compound  case  theory  remark  log10 of the zero-point-corrected forward rate per second (at 125 °C)  log10 of the zero-point-corrected forward rate per second (at 400 °C)
near-interface O vacancy in Al2SiO5/GaN(0001)  2.4 Å into the amorphous Al2SiO5 from interface 1, the Ga face, (0001), of GaN against Al2SiO5, total charge 0, reaction: Si-Si + H2 → Si-H + H-Si  r2SCAN + transition-state theory with a kT/h prefactor  one path at one site in one model; the reactants have a lower arrangement; not checked against measurements  8.1  10.3